First-principles data

NiSnSb in Pmn21 was studied in DFT-PBEsol (remark: without LO-TO splitting), where its highest optical phonon frequency at Γ equals 245 cm⁻¹.

PtNb2Te6 in C2/m was studied in rVV10 (remark: without LO-TO splitting), where its highest optical phonon frequency at Γ equals 225 cm⁻¹.

tetragonal V2NiCu intermetallic in No. 123 was studied in DFT-PBEsol (remark: without LO-TO splitting), where its highest optical phonon frequency at Γ equals 287 cm⁻¹.

orthorhombic Hg2Zn3Se4Te in No. 44 was studied in MACE-MPA-0 (machine-learned potential) (remark: without LO-TO splitting), where its highest optical phonon frequency at Γ equals 205 cm⁻¹.

Within PET-OMat-S (machine-learned potential), orthorhombic molybdenum nickel phosphide MoNiP in No. 62 (remark: without LO-TO splitting) is found to have a highest optical phonon frequency at Γ of 388 cm⁻¹.

Within EAM (force field), Ta6W5Mo in Immm (remark: without LO-TO splitting) is found to have a highest optical phonon frequency at Γ of 216 cm⁻¹.

Within PET-OMAD-S (machine-learned potential), tetragonal zirconium titanium silicide ZrTiSi in No. 139 (remark: without LO-TO splitting) is found to have a highest optical phonon frequency at Γ of 338 cm⁻¹.

Within EAM (force field), Fe2Pd6Au in Fmmm (remark: without LO-TO splitting) is found to have a highest optical phonon frequency at Γ of 212 cm⁻¹.

Within SevenNet-l3i5 (machine-learned potential), tetragonal TiNbMoZn intermetallic in No. 99 (remark: without LO-TO splitting) is found to have a highest optical phonon frequency at Γ of 206 cm⁻¹.

Within DFT-PBEsol, Sn2Ge3C in Imm2 (remark: without LO-TO splitting) is found to have a highest optical phonon frequency at Γ of 622 cm⁻¹.

Within DFT-PBEsol, tetragonal TiVW intermetallic in No. 129 (remark: without LO-TO splitting) is found to have a highest optical phonon frequency at Γ of 279 cm⁻¹.

Within DFT-PBEsol, monoclinic indium titanium oxide In2Ti2O7 in No. 12 (remark: without LO-TO splitting) is found to have a highest optical phonon frequency at Γ of 865 cm⁻¹.

Within DFT-PBEsol, tetragonal SrPdZnSn2 intermetallic in No. 129 (remark: without LO-TO splitting) is found to have a highest optical phonon frequency at Γ of 195 cm⁻¹.

tetragonal MoPtPdNi intermetallic in No. 99 was studied in DFT-PBEsol (remark: without LO-TO splitting), where its highest optical phonon frequency at Γ equals 259 cm⁻¹.

rhombohedral LaPdAuAg intermetallic in No. 160 was studied in PET-OMat-S (machine-learned potential) (remark: without LO-TO splitting), where its highest optical phonon frequency at Γ equals 156 cm⁻¹.

rhombohedral Fr2HCl in No. 166 was studied in PET-MAD-S 1.6 (machine-learned potential) (remark: without LO-TO splitting), where its highest optical phonon frequency at Γ equals 390 cm⁻¹.

Within PET-MAD-S 1.6 (machine-learned potential), ScZrInGa in P4mm (remark: without LO-TO splitting) is found to have a highest optical phonon frequency at Γ of 223 cm⁻¹.

Within DFT-PBEsol, Pd2Bi in Cmc21 (remark: without LO-TO splitting) is found to have a highest optical phonon frequency at Γ of 174 cm⁻¹.

Within EAM (force field), rhombohedral Pt3Au2 intermetallic in No. 166 (remark: without LO-TO splitting) is found to have a highest optical phonon frequency at Γ of 151 cm⁻¹.

rhombohedral ordered Mg0.2Cd0.8Te in No. 160 was studied in DFT-PBEsol (remark: without LO-TO splitting), where its highest optical phonon frequency at Γ equals 261 cm⁻¹.

Within DFT-PBEsol, Fe5Co6Al in Immm (remark: without LO-TO splitting) is found to have a highest optical phonon frequency at Γ of 367 cm⁻¹.

Within DFT-PBEsol, LaRhGa in P-62m (remark: without LO-TO splitting) is found to have a highest optical phonon frequency at Γ of 192 cm⁻¹.

Within MACE-MPA-0 (machine-learned potential), hexagonal HfAgZn intermetallic in No. 189 (remark: without LO-TO splitting) is found to have a highest optical phonon frequency at Γ of 177 cm⁻¹.

Within PET-OMAD-S (machine-learned potential), hexagonal SrCuBi intermetallic in No. 187 (remark: without LO-TO splitting) is found to have a highest optical phonon frequency at Γ of 173 cm⁻¹.